| formula | symmetry | method | first-neighbor distance r(Ge–Ge) [Å] | shortest Y–Ge bond length [Å] |
|---|---|---|---|---|
| YGe | I4_1/amd | DFT (r2SCAN) | 2.76 | 2.97 |